{"compound": "amorphous HfO2 with a surface OH density of 6.7 nm⁻²", "system": "surface Hf atom (bonded to 6 O, and to F of the adsorbate; 3.3 Å below the adsorbate-free surface's top heavy atom) beside intact adsorbed CH2F2, surface coverage 0.84 nm⁻²", "method": "PBEsol ΔSCF on r2SCAN+rVV10 geometries", "remark": "its lab check passed, but had no case like this; one small patch, and a learned potential made the glass; less sure for a transition metal in a compound", "Hf 4f7/2 core-level shift with respect to the substrate line [eV]": 0.32}